## tetragonal Zr₃Sc₃Ru₂Pd₄ (space group #139), (110) in-plane biaxial strain of +1.6%
hybrid DFT (HSE06) results
computed bandgap energy: 0.00 eV

## TiP-type ZrAs, under +3.6% shear between [112̄0] and [0001]
DFT (r2SCAN) results
density of states within about 0.2 eV of the Fermi energy: 0.324 states/eV per atom
energy relative to the unstrained structure: 9.419 meV per atom
shearing stress: 4.084 GPa

## CN (space group Pnnm), -1% uniaxial strain along [010]
hybrid DFT (HSE06) results
cell volume per atom: 6.0 Å3/atom

## ZnCN2 (space group R-3m)
RPA@r2SCAN results
E_form: -0.01 eV per atom

## monoclinic ordered Ba₀.₂Ca₀.₈Te (space group #12)
MACE-MPA-0 (machine-learned potential) results
cell volume per atom: 35.1 Å3/atom

## monoclinic ordered BeSnP₁.₅As₀.₅ (space group #5)
DD-r2SCANH results
computed bandgap energy: 1.52 eV

## triclinic LiS (space group #2)
hybrid DFT (HSE06) results
computed bandgap energy: 2.68 eV

## triclinic La₂GdAl₃Te₆ (space group #1)
MACE-MPA-0 (machine-learned potential) results
cell volume per atom: 29.0 Å3/atom

## GaAl2N3 (space group I4/mmm), -1.6% biaxial strain in the (001) plane
DFT (PBEsol) results
cell volume per atom: 8.5 Å3/atom

## monoclinic LaGaSe₂ (space group #6)
DFT (PBEsol) results
cell volume per atom: 23.9 Å3/atom

## trigonal Ba₃TiSn₂O₉ (space group #164)
r2SCAN+D3(BJ)-ATM results
E_form: -2.83 eV per atom

## orthorhombic Cs₄Cu₃Ag (space group #25), (001) in-plane biaxial strain of +1%
DFT (r2SCAN) results
length of lattice vector a: 4.779 Å
length of lattice vector b: 5.481 Å
cell parameter along the c axis: 12.27 Å
ρ_calc: 4.289 g/cm3
average distance from each atom to its closest neighbor: 2.990 Å
shortest center-to-vertex distance in the Cs coordination polyhedron: 3.415 Å